Calculated properties

[r2SCAN] CsPt2Si2 (Fmmm): volume = 25.6 Å^3/atom
[r2SCAN] orthorhombic Co1 P1 Se1 (No. 61): heat of formation = -0.47 eV per atom